Task: estimate the MS2 result for ytterbium(II) telluride (space group Fm-3m, #225).
Answer: TO phonon at Γ 128 cm⁻¹
Measurements on it find a zone-centre TO phonon of 98 cm⁻¹ (IR).

Task: estimate the PBE0 result for tetragonal caesium superoxide (remark: in its own antiferromagnetic order).
Answer: net magnetic moment 0.00 μB/atom